We ran r2SCAN+rVV10 on the reaction PH2C(CH3)3(g) → PHC(CH3)3* + H* (dissociative adsorption; PHC(CH3)3 goes to the As atom and H to the Ga atom) at two top atoms that face each other across a trough (bare Ga and bare As) on clean (110)-oriented GaAs surface (lateral cell area of 1.35 nm²) and found that its P-As distance at the transition state (a bond that the reaction forms) is 2.46 Å, its H-Ga distance at the transition state (a bond that the reaction forms) is 1.68 Å, its P-H distance at the transition state (a bond that the reaction breaks) is 1.83 Å and its lower bound on the transition state's imaginary frequency is 62 cm-1.